Simulation summary

Calculations on cobalt (#194) (in tension along [10-10], other stresses relaxed) with DFT-PBEsol yield a lowest phonon frequency at 10% tensile strain (small-supercell wavevectors, translational modes excluded, negative if imaginary) of 3.06 THz.